{"formula": "SiO2", "case": "lattice Si atom given an initial recoil energy, α-quartz structure, bonded to 4 O, 180-atom cell at 0 K, kicked along [-0.76 1 -0.24 0.7], 9° from pointing at a bonded neighbour, on a line that passes 0.2 Å from the O atom 1.6 Å ahead", "xc": "r2SCAN molecular dynamics", "remark": "this method missed its lab check in oxides; from the kinematics of one head-on collision with a free atom", "threshold Xe ion energy for any lasting displacement damage [eV]": 48.9, "threshold electron energy for any lasting knock-on damage [keV]": 284}
{"formula": "Al2O3", "case": "lattice O atom given an initial recoil energy, corundum structure, bonded to 4 Al, 190-atom cell at 0 K, kicked along [-0.23 1 -0.77 0.51], 55° from pointing at a bonded neighbour, on a line that passes 0.7 Å from the O atom 2.6 Å ahead", "xc": "r2SCAN molecular dynamics", "remark": "this method missed its lab check in oxides; from the kinematics of one head-on collision with a free atom", "threshold Xe ion energy for any lasting displacement damage [eV]": 96.6, "threshold electron energy for any lasting knock-on damage [keV]": 224}
{"formula": "Si3N4", "case": "lattice N atom given an initial recoil energy, β-Si3N4 structure, on a threefold axis, bonded to 3 Si, 182-atom cell at 0 K, kicked along [-0.73 0.22 0.51 1], 40° from pointing at a bonded neighbour, on a line that passes 0.4 Å from the Si atom 4.3 Å ahead", "xc": "r2SCAN molecular dynamics", "remark": "not checked against measurements; from the kinematics of one head-on collision with a free atom", "threshold Xe ion energy for any lasting displacement damage [eV]": 43.1, "threshold electron energy for any lasting knock-on damage [keV]": 88.1}
{"formula": "Si", "sg": "Fd-3m", "case": "lattice Si atom given an initial recoil energy, bonded to 4 Si, 144-atom cell at 0 K, kicked along [0.77 -1 0.16], 43° from pointing at a bonded neighbour, on a line that passes 0.7 Å from the Si atom 3.8 Å ahead", "xc": "r2SCAN molecular dynamics", "remark": "not checked against measurements; may be too low, as the damage wasn't relaxed; from the kinematics of one head-on collision with a free atom", "threshold Xe ion energy for any lasting displacement damage [eV]": 23.6, "threshold electron energy for any lasting knock-on damage [keV]": 153}
{"formula": "MgO", "sg": "Fm-3m", "case": "lattice Mg atom given an initial recoil energy, bonded to 6 O, 184-atom cell at 0 K, kicked along [-0.1 0.11 -1], 8° from pointing at a bonded neighbour, on a line that passes 0.3 Å from the O atom 2.1 Å ahead", "xc": "r2SCAN molecular dynamics", "remark": "this method missed its lab check in oxides; from the kinematics of one head-on collision with a free atom", "threshold Xe ion energy for any lasting displacement damage [eV]": 176, "threshold electron energy for any lasting knock-on damage [keV]": 635}
{"formula": "ordered Si0.5Ge0.5", "sg": "F-43m", "case": "lattice Ge atom given an initial recoil energy, bonded to 4 Si, 144-atom cell at 0 K, kicked along [0.17 -1 0.01], 48° from pointing at a bonded neighbour, on a line that passes 1.6 Å from the Si atom 4.3 Å ahead", "xc": "r2SCAN molecular dynamics", "remark": "not checked against measurements; from the kinematics of one head-on collision with a free atom", "threshold Xe ion energy for any lasting displacement damage [eV]": 19.6, "threshold electron energy for any lasting knock-on damage [keV]": 422}
{"formula": "SiC", "sg": "P6_3mc", "case": "lattice Si atom given an initial recoil energy, 4H polytype, on one of the polytype's inequivalent sites, bonded to 4 C, 192-atom cell at 0 K, kicked about 3° off the line of one of its bonds, towards that neighbour, 3° from pointing at a bonded neighbour, 109° from the c axis, on a line that passes 0.1 Å from the C atom 1.9 Å ahead", "xc": "r2SCAN molecular dynamics", "remark": "not checked against measurements; from the kinematics of one head-on collision with a free atom", "threshold Xe ion energy for any lasting displacement damage [eV]": 37.2, "threshold electron energy for any lasting knock-on damage [keV]": 226}